Be$_{3}$Se$_{2}$S in C2/m was studied in r²SCAN+D3(BJ), where its energy of formation equals -0.92 eV/atom.
the (001) SnIn$_{2}$Ag$_{8}$ surface in C2/m (film 12.7 angstroms in thickness) was studied in DFT-r2SCAN, where its theoretical band gap equals 0.00 eV.
Within DFT-PBEsol, the (100) CoIrSrB$_{2}$ surface in I$\bar{4}$m2 (film 5.6 angstroms in thickness) is found to have a work function of 4.09 eV.
Within r²SCAN+SOC, the (10$\bar{1}$0) VHf$_{2}$N$_{3}$ surface in P$\bar{3}$m1 (film 10.8 angstroms in thickness) (remark: doubtful: it includes the strain energy of another functional's geometry) is found to have a surface energy of 2.46 J/m2.
Within HSE06+D3(BJ), Sb$_{Te}$ (site 1 of 4) in Zr$_{2}$HfSe$_{2}$Te$_{4}$ in P1 (1 out of 16) is found to have a density of states within about 0.4 eV of the Fermi level of 0.146 states/eV per atom.
the (110) AgPdSr$_{2}$ surface in P4/mmm (film 5.3 angstroms in thickness) was studied in DFT-PBEsol, where its theoretical band gap equals 0.00 eV.
Ti5Mo3 in Pmm2 was studied in BLYP (remark: doubtful: it includes the strain energy of another functional's geometry), where its energy of formation equals -0.06 eV/atom.
The (11-20) surface of Au3Ag2In4 in P3m1 (6.7 Å film) was studied in DFT-PBEsol, where its work function equals 4.38 eV.
Within PBEsol+SOC, a slab model of the (0001) surface of Al (~14 Å thick, outermost Al replaced by In) is found to have a work function of 3.88 eV.
Within DFT (LDA), In substituting for Si in Si2GeSn in Fmm2 (1 in 16) (remark: doubtful) is found to have a substitution energy of 0.30 eV.
Within DFT-HSE06, a freestanding sheet of ordered GaTe$_{0.5}$S$_{0.5}$ is found to have an ionization energy of 6.02 eV.
Zr$_{Ta}$ in RuTa$_{3}$ in Pm$\bar{3}$n (1 out of 24) was studied in DFT-HSE06, where its density of states within about 0.4 eV of the Fermi level equals 0.487 states/eV per atom.
P$_{C}$ in BaNCOI in Pnma (1 out of 8) was studied in DFT-r2SCAN, where its substitution energy equals 1.23 eV.
Within DFT-r2SCAN, a neutral Li vacancy in LiLuNiSn in F-43m (32-atom cell, from the pure elements) is found to have a defect formation energy of 0.16 eV.
Ba3NiO4 in R-3c was studied in EV93, where its largest spin moment on one atom equals 1.312 μB.
Within r²SCAN-L, a neutral Al vacancy (4-fold site) in CaAgAl6 in P4/mmm (32-atom cell) is found to have a density of states within about 0.4 eV of the Fermi level of 0.284 states/eV per atom.
Al$_{B}$ (site 1 of 4) in Ni$_{5}$FeB$_{6}$ in Amm2 (1 out of 18) was studied in r²SCAN+rVV10, where its density of states within about 0.4 eV of the Fermi level equals 0.303 states/eV per atom, its spin polarisation near the Fermi level equals -3.69 %, its net spin moment of the cell equals 4.725 μB and its largest spin moment on one atom equals 1.624 μB.
The (100) surface of CaPdPtGe2 in P4/nmm (6.5 Å film) was studied in DFT-HSE06 (remark: doubtful), where its density of states within about 0.2 eV of the Fermi level equals 0.471 states/eV per atom.
Ni$_{6}$Co$_{3}$Fe$_{2}$Mn in P2/m was studied in DFT-r2SCAN, where its density of states within about 0.4 eV of the Fermi level equals 0.678 states/eV per atom, its spin polarisation near the Fermi level equals -57.75 % and its largest spin moment on one atom equals 3.495 μB.
The (11-20) surface of Ti4GaC2S in P-6m2 (4.7 Å film) was studied in DFT-PBEsol, where its surface energy equals 2.56 J/m2.
Within optB88-vdW, Nb$_{Au}$ in purple gold (Al$_{2}$Au) (1 out of 8) (remark: doubtful: it includes the strain energy of another functional's geometry) is found to have a substitution energy of 2.62 eV.
Y$_{Pb}$ (6-fold site) in tetragonal Pb$_{3}$O$_{4}$ (1 out of 12) was studied in DFT-r2SCAN, where its theoretical widest gap near the Fermi level equals 1.641 eV and its theoretical gap between filled and empty levels equals 0.000 eV. Experiment gives undoped Pb3O4 (P42/mbc) a band gap of 2.1 eV (diffuse reflectance spectroscopy).
Within DFT-HSE06, the (110) Ni$_{4}$PdSc$_{5}$ surface in P4/mmm (film 6.7 angstroms in thickness) is found to have a theoretical band gap of 0.00 eV.
Within DFT-PBEsol, Ag26Ge in Fm-3m is found to have a density of states within about 0.4 eV of the Fermi level of 0.278 states/eV per atom.